DFT results

[PET-OMAD-S (machine-learned potential)] zinc tin telluride Zn3SnTe4 in I-42m: heat of formation = -0.2 eV atom⁻¹
[LAK] titanium vanadium indium carbide TiVInC in P6_3mc: D(E) averaged from about 0.2 eV below to about 0.2 eV above EF = 0.640 states/eV per atom
[PET-OMat-S (machine-learned potential)] LaTiSiGe2 in I-4m2 (remark: without LO-TO splitting): top zone-centre optical mode = 279 cm⁻¹
[DFT (r2SCAN)] Mn2WCo3Pt3Ni3 in P-1: mean atomic volume = 13 Å3/atom
[DFT (r2SCAN)] Re4S4Te3Se in R3m: lowest zone-center optical phonon frequency (negative if imaginary) = 93.28 cm⁻¹
[hybrid DFT (HSE06)] Ni2CuGa intermetallic in P4/mmm, +2.25% shear strain between [110] and [001]: D(E) averaged from about 0.2 eV below to about 0.2 eV above EF = 0.215 states/eV per atom, total energy per atom referenced to zero strain = 1.999 meV atom⁻¹, shear stress component = 2.514 GPa
[r²SCAN+D3(BJ)] SnBr2I2 in C2/c: a = 13.39 Å, b-axis lattice constant = 6.015 Å, lattice parameter c = 11.49 Å, ρ = 4.258 g/cm^3, average nearest-neighbor distance ⟨dNN⟩ = 2.553 Å, conventional-cell β = 116.2 ° [lab value: SnBr2I2 (phase not stated): density = 3.63 g/cm³]
[DFT (PBEsol)] titanium molybdenum germanide Ti2MoGe2 in C2/m: mean atomic volume = 16 Å3/atom